According to PBEsol ΔSCF on r2SCAN+rVV10 geometries, a surface Mo atom (bonded to 10 Mo, and to 2 C and W of the adsorbate; 0.1 Å above the adsorbate-free surface's top heavy atom) beside the adsorbed product of the step W(CO)6 → W(CO)5* + CO* on bare Mo(110) (coverage 0.89 per nm²) (remark: its lab check passed, but had no case like this; the product may have lower forms) has a core-level Mo 3d5/2 binding energy (from the Fermi level, calibrated to one measured line) of 227.81 eV and a core-level Mo 3d5/2 binding-energy shift (relative to the substrate's own line) of -0.09 eV.